one W atom on free-standing monolayer h-BN with a single B vacancy whose 3 rim atoms are replaced by O was studied in r²SCAN+rVV10 (remark: not checked against measurements; the top is a crossing of two electronic states; a trap on the path costs more to leave; assumes that the spin changes freely), where its through-plane migration barrier across the sheet from the landing site equals 2.22 eV.
Within r²SCAN+rVV10, one Rh atom adsorbed on free-standing monolayer h-BN perforated by a six-atom (one-ring) hole (remark: not checked against measurements; the atom falls into the opening, which then holds it; leaving the opening costs more) is found to have a through-plane migration barrier across the sheet from the landing site of 0.00 eV.